GaInAsP (R3m) | HSE | HSE06 bulk modulus: 68 GPa | elastic shear modulus μ at the HSE06 level: 40 GPa | HSE06 Young's modulus: 99 GPa